| Compound | Symmetry | System | Functional | Remark | Result |
|---|---|---|---|---|---|
| 2H-MoTe2 | - | substitutional silver on the molybdenum site (Ag_{Mo}), 1 in every 8 substituted | r2SCAN+rVV10 | doubtful: the moment doesn't fit the electron count, so bands are partly filled on this k-mesh | total magnetization of the cell 1.222 Bohr magnetons; maximum site-projected spin moment 0.924 Bohr magnetons |
| HfSn2SiO8 (001) | Immm | 10.0 Å thin film | HSE06 | - | ionization energy 7.9 eV |